{"formula": "gaseous PhNHMe⁺", "case": "doublet, cation of: N-methylaniline", "xc": "ωB97X-D3(BJ)", "Hirshfeld spin population on the NH group": 0.32, "Hirshfeld spin population on the C atom not bonded to H": 0.08, "lowest net spin N_α − N_β on one CH group (Hirshfeld partitioning)": -0.05, "highest spin population of a single CH unit from Hirshfeld analysis": 0.29}
{"formula": "gaseous NHSiMe3", "case": "name: trimethylsilylaminyl radical", "xc": "ωB97X-D3(BJ)", "Hirshfeld spin population on the NH group": 0.87}